When HfIr₂Cu (I4/mmm, tetragonal) (on the lattice of TaIr2Cu) is calculated with r²SCAN, the ab-plane electron-phonon resistivity at room temperature is 20.26 μΩ·cm, the phonon contribution to the c-axis resistivity at room temperature is 25.18 μΩ·cm, the EPC constant λ is 0.534 and the average distance an electron travels between collisions at room temperature is 5.702 nm.

We ran r²SCAN on PdNi₄Zn₅ (P4/mmm, tetragonal) and found that its ab-plane electron-phonon resistivity at room temperature is 5.289 μΩ·cm, its phonon contribution to the c-axis resistivity at room temperature is 3.706 μΩ·cm, its EPC constant λ is 0.144 and its average distance an electron travels between collisions at room temperature is 26.18 nm.